Q: What does r²SCAN+rVV10 give for the (001) surface of Be4SrBaN4 (space group P4/mbm)?
A: The electron affinity (semilocal DFT) is -0.60 eV and the ionisation energy I at the semilocal level is 1.23 eV.

Q: What does r²SCAN+rVV10 give for the (0001) surface of CaTh2N3F (space group R-3m)?
A: The electron affinity (semilocal DFT) is 3.38 eV and the ionisation energy I at the semilocal level is 5.04 eV.

Task: estimate the r²SCAN+rVV10 result for the (110) surface of RbK2NaMg6Sn2O12 (space group C2/m) (remark: a learned potential puts a cut that couldn't be used 0.76 J/m² lower).
Answer: electron affinity (semilocal DFT) 0.90 eV and ionisation energy I at the semilocal level 4.57 eV

Task: estimate the r²SCAN+rVV10 result for the (10-12) surface of YLuO3 (space group P63/mmc) (remark: about 1.7 eV less on a face of like energy; a learned potential puts a cut that couldn't be used 0.26 J/m² lower).
Answer: electron affinity (semilocal DFT) 2.30 eV and ionisation energy I at the semilocal level 5.88 eV

Task: estimate the r²SCAN+rVV10 result for the (001) surface of In4CuSbF20 (space group P-1).
Answer: electron affinity (semilocal DFT) 9.52 eV and ionisation energy I at the semilocal level 11.11 eV

Q: What does r²SCAN+rVV10 give for the (001) surface of HgF2·H2O (space group P21/m)?
A: The electron affinity (semilocal DFT) is 5.97 eV and the ionisation energy I at the semilocal level is 8.17 eV.

Q: What does r²SCAN+rVV10 give for the (100) surface of SiTeS (space group P21/c)?
A: The electron affinity (semilocal DFT) is 3.62 eV and the ionisation energy I at the semilocal level is 5.60 eV.

Task: estimate the r²SCAN+rVV10 result for the (10-10) surface of LiAsTeO6 (space group P321).
Answer: electron affinity (semilocal DFT) 6.37 eV and ionisation energy I at the semilocal level 8.87 eV